Simulation summary

## 4H-SiC (P63mc), interstitial C next to interstitial N, 4H polytype, charge +1, Cs symmetry, atom: the defect's N, with 1 C and 3 Si as neighbours
DFT (r2SCAN) results
on-site force constant (stiffest axis, with all other atoms held): 42.2 eV/Å²
on-site force constant (middle axis, with all other atoms held): 27.2 eV/Å²
on-site force constant (softest axis, with all other atoms held): 21.7 eV/Å²

## β-silicon nitride, complex formed by an O interstitial defect and a C dopant on a N site (O<sub>i</sub>–C<sub>N</sub>), charge +2, C1 symmetry, atom: the defect's O, with 1 C and 2 Si as neighbours
DFT (r2SCAN) results
on-site force constant (stiffest axis, with all other atoms held): 39.2 eV/Å²
on-site force constant (middle axis, with all other atoms held): 18.8 eV/Å²
on-site force constant (softest axis, with all other atoms held): 9.60 eV/Å²

## ferroelectric orthorhombic hafnium oxide, complex formed by a H interstitial defect and a C dopant on an O site (H<sub>i</sub>–C<sub>O</sub>), charge -3, at a 4-fold site of O, C1 symmetry, atom: the defect's C, with 4 Hf as neighbours
DFT (r2SCAN) results
on-site force constant (stiffest axis, with all other atoms held): 28.4 eV/Å²
on-site force constant (middle axis, with all other atoms held): 23.0 eV/Å²
on-site force constant (softest axis, with all other atoms held): 19.8 eV/Å²

## IGZO (InGaZnO<sub>4</sub>) (P2/m), complex formed by an In vacancy and a N dopant on an O site (V<sub>In</sub>–N<sub>O</sub>), Ga and Zn ordered in rows, charge +4, C1 symmetry, atom: the defect's N, with 3 O as neighbours
DFT (r2SCAN) results
remark: the structure may be metastable in r2SCAN
on-site force constant (stiffest axis, with all other atoms held): 84.0 eV/Å²
on-site force constant (middle axis, with all other atoms held): 57.6 eV/Å²
on-site force constant (softest axis, with all other atoms held): 24.0 eV/Å²